Task: estimate the DFT-r2SCAN result for vacancy-assisted potassium migration in TiSi (titanium monosilicide) (Pnma) (on Si's site, paired with a vacancy of Si, axes b < c < a) (remark: in the lowest pair an atom of Ti has filled the Si vacancy and left its own site empty).
Answer: Bader charge of K (in the lowest state) 0.51 e, magnetic moment of K (in the lowest state) 0 μB, relaxation volume (in the lowest state) 9.6 Å³, shortest K-Ti distance (in the lowest state) 2.65 Å and shortest K-Si distance (in the lowest state) 2.97 Å